Computed values

[r²SCAN+D3(BJ)-ATM] monoclinic Li2BrI [Cm, No. 8], (010)-oriented surface, 6.5 Å film: calculated min. direct gap = 5.193 eV
[HSE06] monoclinic LuSeO3F [P21/m, No. 11], (010)-oriented surface, 13.8 Å film: calculated min. direct gap = 5.436 eV
[HSE12s] tetragonal LaRhAsF [P4/nmm, No. 129], (101)-oriented surface, 7.3 Å film: calculated min. direct gap = 0.649 eV
[HSE06] trigonal CsScCdCl6 [P312, No. 149], (11-20)-oriented surface, 10.0 Å film: calculated min. direct gap = 4.813 eV